{"formula": "Sc-substituted AlN in the layered hexagonal phase, kept flat, with Sc at 8.33% cation-site occupancy", "case": "Al₄₄Sc₄N₄₈ SQS supercell, one configuration, coherent with wurtzite (0001) at -1% biaxial strain", "xc": "DFT-PBEsol", "remark": "not checked against measurements", "cell length a [Å]": 3.119, "lattice constant c [Å]": 4.464}
{"formula": "amorphous 4:2:3 indium-gallium-zinc oxide", "case": "mean spectrum of 8 random O atoms, defect-free, melt-quenched sample 1, broadened by 1 eV, energy scale aligned to the experimental peak of ZnO", "xc": "r2SCAN with a full core hole", "remark": "such values missed their lab check; a learned potential made the glass", "O K-edge onset energy (σ = 0.25 Mb) [eV]": 531.69, "O K-edge XAS centroid (528–548 eV) [eV]": 538.56, "O K-edge NEXAFS peak position (1st of 2) [eV]": 533.7, "absorption peak position E_peak at the O K edge (peak 2 of 2) [eV]": 538.5}
{"formula": "ZnInGaO₄", "sg": "R3m", "case": "Agᵢ defect", "xc": "DD-RSH-CAM", "remark": "a lower state may be missing; this method missed its lab check on levels", "zero-phonon line for electron capture in charge state +2 [eV]": 2.97, "lattice relaxation energy for electron capture by the +2 charge state [eV]": 1.16, "average phonon energy for electron capture in charge state +2 [meV]": 62, "lower limit on the Huang–Rhys factor for electron capture by a center of charge +2": 18.6, "classical barrier for nonradiative electron capture in the +2 charge state [eV]": 0.70, "emission peak energy for radiative electron capture in charge state +2 [eV]": 1.80}
{"formula": "dissociation of adsorbed HF into adsorbed F and H on Ir(111)", "xc": "harmonic transition-state theory on rev-vdW-DF2", "remark": "this method missed its lab check on barriers", "200 °C forward rate constant, log10(k/s⁻¹)": 7.0, "300 °C forward rate constant, log10(k/s⁻¹)": 7.7, "400 °C forward rate constant, log10(k/s⁻¹)": 8.2, "log10 kb (s⁻¹ per site, unit coverages) at 300 °C": 8.2, "log10 of the reactive uptake coefficient per gas-surface collision at T = 300 °C": -4.4}
{"formula": "otherwise H-covered Si(001)-2×1, with one Ge atom just under the site", "case": "reaction Cl* + H* → HCl(g) (recombinative desorption) at neighbouring atoms of two dimers in one row (Si-Cl and Si-H), 2.36 nm² cell", "xc": "r2SCAN+rVV10", "ZPE contribution to the activation energy [eV]": -0.08, "ZPE contribution to the reaction energy, taken to the separated products [eV]": -0.08}
{"formula": "bare Cu(111) surface", "case": "reaction [C4H9S]* + HfCp(NMe2)3 → NMe2* + [C4H9S]Hf(C5H5)(NMe2)2* (HfCp(NMe2)3 = (cyclopentadienyl)tris(dimethylamido)hafnium) at a full inhibitor layer of diethyl sulfide (bound by Et2S → C4H9S* + ½ H2; 2.7 per nm²), less one molecule per cell,, 10 Pa gas pressure, 1.48 nm² cell", "xc": "transition-state theory on optB88-vdW//r2SCAN+rVV10", "remark": "not checked against measurements; an unconfirmed saddle; the product can fall back, so it assumes a further step that takes 1 s; with estimated vibrations", "log10 of the net rate per site in s⁻¹ at 150 °C, ignoring competing reactions": -18.1, "log10 of the net rate per site in s⁻¹ at 250 °C, ignoring competing reactions": -17.6, "log10 of the net rate per site in s⁻¹ at 350 °C, ignoring competing reactions": -17.3}
{"formula": "isolated system of one neutral sulfur atom and one neutral cesium atom", "case": "head-on approach along the lowest potential curve found, at the stated c.m. energy", "xc": "scalar-relativistic CCSD(T)", "remark": "not checked against measurements", "distance of closest approach at 1 eV [Å]": 2.065, "distance of closest approach at 3 eV [Å]": 1.942, "distance of closest approach at 10 eV [Å]": 1.711, "distance of closest approach at 30 eV [Å]": 1.448, "distance of closest approach at 100 eV [Å]": 1.145, "distance of closest approach at 300 eV [Å]": 0.849}
{"formula": "diamond cubic Si", "sg": "Fd-3m", "case": "interstitial Cl, charge +1, no free-carrier scattering", "xc": "HSE06 (partly with r2SCAN force constants) + T-matrix and Boltzmann transport", "remark": "the same calculation in r2SCAN missed its lab check on dopants that give free carriers; from a small supercell, whose images affect the defect strongly; rough, as an atom is too loosely held to be harmonic", "critical defect density nc for a 10% loss of lattice thermal conductivity (LTC) at 300 K [per cm³]": 1e+19, "critical defect density nc for a 50% loss of lattice thermal conductivity (LTC) at 300 K [per cm³]": 1.6e+20}